SmRh4B4 in P42/nmc | r2SCAN | mean atomic volume 11.8 Å³/atom
ordered Rb0.5Na0.5MgBr3 in C2/c | r2SCAN+rVV10 | mean atomic volume 34.3 Å³/atom
V2IrN in R-3m | r2SCAN | mean atomic volume 11.2 Å³/atom
CrTiIrO6 in P42nm | r2SCAN+U | mean atomic volume 10.3 Å³/atom